Crystal & Case & Theory & Remark & Result \\
\hline
CCHCHCC on the (211) surface of iridium precovered with 3.7 oxygen atoms per nm² & supercell area of 1.09 nm² & rev-vdW-DF2 & - & q_ads (Bader) -0.62 e; ΔΦ (after minus before adsorption) -0.65 eV; highest harmonic vibrational frequency of the adsorbate 3089 cm⁻¹ \\
Me-amd adsorbed on Ru(10-15) precovered with 17.7 Si per nm² & 1.35 nm² cell, Me-amd: N,N'-dimethylacetamidinate & rev-vdW-DF2 & the surface itself rearranges; the layer rearranges into a lower form than its reference; the layer is metastable & q_ads (Bader) -0.84 e; ΔΦ (after minus before adsorption) -1.11 eV; highest harmonic vibrational frequency of the adsorbate 3073 cm⁻¹ \\
SiHI2 adsorbate on delta-Ni2Si(100) indexed with b < a < c, Ni termination, precovered with I at 5.7 nm⁻² & supercell area of 1.05 nm² & rev-vdW-DF2 & - & q_ads (Bader) 0.00 e; ΔΦ (after minus before adsorption) 0.11 eV; highest harmonic vibrational frequency of the adsorbate 2123 cm⁻¹ \\
SiHCl3 adsorbed on Ru/Si-terminated CsCl-type RuSi(110) precovered with 16.5 Ru per nm² & supercell area of 0.97 nm² & rev-vdW-DF2 & the program warned about an electronic state; an adsorbed state may be short-lived; it may split as it lands & q_ads (Bader) 0.00 e; ΔΦ (after minus before adsorption) -1.20 eV; highest harmonic vibrational frequency of the adsorbate 2219 cm⁻¹ \\
SiH3SiH2 adsorbed on Rh(211) precovered with 1.7 acac per nm² & 1.78 nm² cell, acac: acetylacetonate & rev-vdW-DF2 & - & q_ads (Bader) 0.35 e; ΔΦ (after minus before adsorption) 0.03 eV; highest harmonic vibrational frequency of the adsorbate 2185 cm⁻¹ \\
Al(acac)Cl adsorbed on Al/Ru-terminated RuAl(110) & acac: acetylacetonate & rev-vdW-DF2 & - & q_ads (Bader) -0.59 e; work-function difference between the surface with and without the adsorbate, one adsorbate per 1.01 nm² -0.18 eV; highest harmonic vibrational frequency of the adsorbate 3052 cm⁻¹ \\
Nb(CH3)3Cl2 adsorbate on the Si termination of NbSi2(10-12) with an existing N(CH3)2 adlayer (3.3 N(CH3)2 nm⁻²) & supercell area of 1.53 nm² & rev-vdW-DF2 & the layer rearranges into a higher form than its reference, and a lower one may exist; the search may have missed a lower arrangement of the layer & q_ads (Bader) -1.28 e; ΔΦ (after minus before adsorption) 0.20 eV; highest harmonic vibrational frequency of the adsorbate 3027 cm⁻¹ \\
Si-terminated HfSi(210) slab with OH adsorbed (bulk axes b < c < a) & - & rev-vdW-DF2 & - & q_ads (Bader) -0.61 e; work-function difference between the surface with and without the adsorbate, one adsorbate per 1.07 nm² -0.10 eV; highest harmonic vibrational frequency of the adsorbate 3806 cm⁻¹ \\
AlMe2(OiPr) adsorbed on hydroxylated bixbyite In2O3(111), with 3.4 bridging OH per nm² & coverage 0.56 × 10¹⁴ cm⁻², molecular state & r2SCAN+rVV10 & - & adsorbate net charge from Bader analysis 0.09 e; adsorption-induced vacuum level shift 0.25 eV \\
N2 adsorbed on bare rutile-phase SnO2(110) & coverage 0.78 × 10¹⁴ cm⁻², molecular state & r2SCAN+rVV10 & - & adsorbate net charge from Bader analysis 0.03 e; adsorption-induced vacuum level shift -0.26 eV \\
SiCl4 adsorbed on Ni/Si-terminated NiSi(111) precovered with 2.6 PF3 per nm² & 1.16 nm² cell & rev-vdW-DF2 & - & q_ads (Bader) 0.01 e; ΔΦ (after minus before adsorption) -0.13 eV; highest harmonic vibrational frequency of the adsorbate 594 cm⁻¹ \\
CH3CH2I adsorbed on Mo(110) in the presence of 1.7 preadsorbed ethylbenzene molecules per nm² & 1.75 nm² cell, PhEt: ethylbenzene & rev-vdW-DF2 & the search may have missed a lower arrangement of the layer & q_ads (Bader) -0.20 e; ΔΦ (after minus before adsorption) -0.13 eV; highest harmonic vibrational frequency of the adsorbate 3031 cm⁻¹ \\
CO2(ads) on clean Ti(0001) & coverage 0.84 × 10¹⁴ cm⁻², molecular state & r2SCAN+rVV10 & the slab's magnetism is unchecked; the slab's magnetism is probably much exaggerated; some Bader basins are ill defined & adsorbate net charge from Bader analysis -2.16 e \\
CHCN on η2-CuAl(001) with mixed Al/Cu termination (cell axes ordered b < c < a) & - & rev-vdW-DF2 & - & q_ads (Bader) -1.60 e; work-function difference between the surface with and without the adsorbate, one adsorbate per 1.23 nm² 0.12 eV; highest harmonic vibrational frequency of the adsorbate 3049 cm⁻¹ \\
CoCp2 adsorbed on θ-TaN(0001), with a full layer of NH in the places of the next N & coverage 1.12 × 10¹⁴ cm⁻², molecular state & r2SCAN+rVV10 & the program warned about an electronic state; an idealized termination & adsorbate net charge from Bader analysis 0.04 e; change in surface work function due to the adsorbate -0.22 eV; absolute Hirshfeld spin moment of the adsorbate 0.96 Bohr magnetons \\
atomically adsorbed iodine on Cl-covered CoSi2(111) (Si-terminated, initial Cl coverage 9.0 per nm²) & supercell area of 1.12 nm² & rev-vdW-DF2 & the surface itself rearranges; the layer rearranges into a higher form than its reference, and a lower one may exist; may include a further rebuilding of the surface & q_ads (Bader) -0.31 e; ΔΦ (after minus before adsorption) -0.22 eV; highest harmonic vibrational frequency of the adsorbate 125 cm⁻¹ \\